First-principles data

## (100)-oriented cubic intermetallic Cu₃Au surface [Pm-3m, #221], L12 structure, 18.7 Å slab, relaxed in the 1×1 cell, cut between atomic planes 1.87 Å apart, with Cu outermost on one side and Cu and Au on the other, on the side cut with Cu and Au outermost, for the Cu atom 1.86 Å below the outermost atom
r2SCAN results
z − z_bulk (z along the outward surface normal): 0.01 Å
in-plane displacement from the bulk position: 0.00 Å
net Bader charge: 0.21 e
minimum Cu-Cu distance: 2.553 Å

## cubic Ni [Fm-3m, #225], [010] step on the (100) surface, unreconstructed monolayer-high step modeled by a (401) vicinal slab with 6.9 Å terraces, at the Ni site having 9 neighbors within a radius of 2.94 Å
PBEsol results
outward displacement from the bulk position normal to the vicinal surface: 0.03 Å
mean bond strain with respect to the bulk crystal: -0.4 %
centre of gravity of the occupied d states referenced to the Fermi energy: -1.79 eV
atomic magnetic moment: 0.70 Bohr magnetons

## cubic titanium nitride TiN [Fm-3m, #225], open step along [11-2] on the Ti-terminated (111) surface, unreconstructed monolayer-height step, vicinal (375), L = 7.4 Å, edge termination ranked second in PBEsol energy at midway μ, lowest-coordinated atom 2-fold Ti, no excess or deficit of atoms, the N atom having 5 neighbours inside 2.53 Å
PBEsol results
outward displacement from the bulk position normal to the vicinal surface: 0.06 Å
mean bond strain with respect to the bulk crystal: -2.1 %

## (10-10)-oriented hexagonal SiC surface [P6₃mc, #186], 6H polytype, 16.0 Å slab, relaxed in the 1×1 cell, a cut that shares one atomic plane's atoms between the two sides, with Si and C outermost on both sides, for the Si atom 0.12 Å below the outermost atom
r2SCAN results
remark: may depend on the slab's thickness
z − z_bulk (z along the outward surface normal): -0.22 Å
in-plane displacement from the bulk position: 0.11 Å
net Bader charge: 2.48 e
d_min(Si-C): 1.716 Å
atomic magnetic moment: 0.00 Bohr magnetons